Computed values

r2SCAN+rVV10 gives the reaction Sb(CH3)3(g) → Sb(CH3)2* + CH3* (dissociative adsorption; Sb(CH3)2 goes to the Ga atom and CH3 to the As atom) at the two atoms of one dimer (bare Ga and bare As) on adsorbate-free GaAs(001) with the c(4×4)α structure (at the center dimer of a dimer block, 1.28 nm² supercell) (remark: not checked against measurements) a reactant adsorption energy (negative if bound) of -1.19 eV and a reaction energy from separated reactants to product of -1.13 eV. RPBE//r2SCAN+rVV10 predicts that the etch step (*N)2HfF2 + HF(g) → (*N)HfF3 + *NH (HF breaking the Hf-N back bond; once the site has reacted with 1 HF; Hf in place of the reacting Si atom; the site also has a dative bond to *NH; the site also has a dative bond to *NH2) on (0001) surface of β-Si3N4 terminated by NH2 (6.0 nm⁻²) and NH (6.0 nm⁻²) (computational cell spanning 1.50 nm² in the surface plane) (remark: not checked against measurements) has an E_ads of the reactant (negative if bound) of -0.41 eV.